With r2SCAN+U, we obtain for orthorhombic KCu(CO$_3$)F in Pmc2$_1$ a ΔH$_f$ of -1.78 eV/atom.
With DFT-r2SCAN, we obtain for orthorhombic SrGaF$_5$ in P2$_1$2$_1$2$_1$ an absolute value of eQV_zz/h at the gallium nucleus of 20.9 MHz and a max. NQR freq. (Ga) of 10.5 MHz.
Calculations on La5AsSe4 in I4/mmm with r2SCAN+rVV10 yield an ε″ (interband, 3 eV) of 3.0 and an ε″ (interband, 5 eV) of 7.0.
With DFT-r2SCAN, we obtain for hexagonal Ta$_3$B$_2$P in P6$_3$/mmc a nearest-neighbour Ta–B distance of 2.25 Å and a nearest-neighbour Ta–P distance of 2.56 Å.